At the vdW-DF-cx level, a two-dimensional structure of monoclinic Hg2OI (C2/c, #15) (2 layers) (remark: doubtful: the cells may differ in a second way, such as a distortion that only some of them made, so their differences needn't come from the stated change) shows an ionization energy of 5.92 eV.
At the HSE06 hybrid DFT level, the (11-20) surface of Al5PAs3Sb (R3m) (4.0 Å film) shows an ionization energy of 6.10 eV.
According to HSE06 hybrid DFT, a (111) slab of SrF2 (about 10 Å thick, with H for the outermost F) has an ionization energy of 6.40 eV.
According to DFT (PBEsol), a (100) slab of ordered Ga0.5Al0.5N (about 10 Å thick ({11-20} on the underlying hexagonal axes)) has an ionization energy of 5.88 eV.